Calculated properties

- Sr2Au3Al6 in P31m, Ca substituting for Sr, 1 in 6: DFT (r2SCAN) unit-cell edge length a 7.954 Å, c-axis length 4.245 Å, average distance from the impurity site to the 15 nearest atoms 3.372 Å, relative change in volume per atom -0.944 %
- (001)-oriented Ti₅Mo surface in P1̄, 19.8 Å slab: optPBE-vdW work function 4.38 eV
- (101̄0)-oriented Cs₂CaCdI₆ surface in P3̄m1, 14.3 Å slab: DFT-LDA computed direct gap Eg,dir 2.383 eV
- Co₈Au in I4/mmm: DFT (r2SCAN) (remark: without LO-TO splitting) ω_max(Γ) 283 cm^-1